Simulation summary

When a free-standing (001) slab of polar orthorhombic (Pca21) HfO2 with 12 cation layers (polar axis c, 1×2 cell, with 1 × (O²⁻ added on the positive face and O²⁻ taken off on the negative face) per 52 Å² cell) is calculated with r²SCAN+rVV10 (remark: not checked against measurements), the mean bond length in cation layer 1 (counted from the polarization's positive face) is 2.031 Å, the mean bond length in cation layer 2 (counted from the polarization's positive face) is 2.124 Å, the mean bond length in cation layer 3 (counted from the polarization's positive face) is 2.138 Å, the mean bond length in cation layer 4 (counted from the polarization's positive face) is 2.132 Å, the mean bond length in cation layer 5 (counted from the polarization's positive face) is 2.132 Å and the mean bond length in cation layer 6 (counted from the polarization's positive face) is 2.132 Å.

When a free-standing (100) film of 6 cation layers cut from monoclinic (P21/c) ZrO2 (with 1 HF taken up on each face per 28 Å² cell) is calculated with r²SCAN+rVV10 (remark: not checked against measurements), the mean bond length in cation layer 1 (counted from the surface, mean of both faces) is 2.103 Å, the mean bond length in cation layer 2 (counted from the surface, mean of both faces) is 2.142 Å and the mean bond length in cation layer 3 (counted from the surface, mean of both faces) is 2.143 Å.

When a free-standing (010) film of 6 cation layers cut from antipolar orthorhombic (Pbca) Hf0.5Zr0.5O2 (indexed on a 10.0 × 5.2 × 5.1 Å cell, Hf and Zr in alternate planes, bare) is calculated with r²SCAN+rVV10 (remark: not checked against measurements), the mean bond length in cation layer 1 (counted from the face with the higher vacuum level) is 2.050 Å, the mean bond length in cation layer 2 (counted from the face with the higher vacuum level) is 2.134 Å, the mean bond length in cation layer 3 (counted from the face with the higher vacuum level) is 2.140 Å, the mean bond length in cation layer 4 (counted from the face with the higher vacuum level) is 2.140 Å, the mean bond length in cation layer 5 (counted from the face with the higher vacuum level) is 2.132 Å and the mean bond length in cation layer 6 (counted from the face with the higher vacuum level) is 2.062 Å.